{"formula": "zb-GaN layer (thickness d = 22 µm, doping N = 2 × 10¹⁵ cm⁻³)", "xc": "PBE bands corrected to HSE06 with PBE electron-phonon scattering, in energy-diffusion and device equations", "BV [V]": 2330}
{"formula": "10 µm wurtzite AlGaN2 layer with a doping concentration of 2.3×10¹⁶ cm⁻³", "xc": "Quantum ESPRESSO (PBE)", "BV [V]": 1170, "peak breakdown field [MV/cm]": 3.34, "log10(J_tunnel) at VBR [A/cm²]": -3.82, "hole impact ionization threshold energy [eV]": 3.90}
{"formula": "0.5 µm of AlIn3As3P, doped to 1e15 cm⁻³", "xc": "VASP (PBE)", "BV [V]": 16.6, "log10(J_tunnel) at VBR [A/cm²]": 4.65, "electron threshold energy for impact ionization [eV]": 2.62, "drift velocity of electrons at breakdown [10⁷ cm/s]": 0.523}
{"formula": "20 µm of 3C-C, doped to 4e15 cm⁻³", "xc": "PBE bands corrected to HSE06 with PBE electron-phonon scattering, in energy-diffusion and device equations", "BV [V]": 2760}